alpha-cristobalite SiO<sub>2</sub> (101) surface carrying 4.9 × 10¹⁴ single silanols/cm², band of the rock of CH3 bonded to N (mixed with the antisymmetric N-C stretch of CH3 bonded to N; the 2nd highest in wavenumber of 3 such; 8 modes per cell) at the reacting site after the step Zn-O-H* + Hf(NMe2)4 → Zn-O-Hf(NMe2)3* + HNMe2 (earlier: ZnMe2 binds at O-H and loses Me as CH4, then H2O replaces the grafted group's Me with OH, releasing CH4), supercell cross-section 1.6 nm² / r2SCAN+rVV10 (remark: such values missed their lab check in r2SCAN+rVV10; the product may have lower forms) / harmonic wavenumber of the band's lowest mode: 1079 cm-1 / harmonic wavenumber of the band's highest mode: 1169 cm-1 / harmonic wavenumber (as seen by a field normal to the surface): 1086 cm-1 / harmonic wavenumber (as seen by a field parallel to the surface): 1138 cm-1